Simulation summary

crystal	symmetry	theory	result
CeNi4Si	Cmmm	r²SCAN	mean Bader atomic volume of cerium 17.9 Å3; mean Bader atomic volume of nickel 12.5 Å3; mean Bader atomic volume of silicon 13.3 Å3
tetragonal Y₂Au₂Zn	P4/mbm, tetragonal	r²SCAN	ratio of absorption cross-section to particle volume for a small sphere suspended in water at wavelengths of 400 to 700 nm 25 μm²/μm³; ratio of absorption cross-section to particle volume for a small sphere suspended in water at wavelengths of 700 to 1350 nm 5.0 μm²/μm³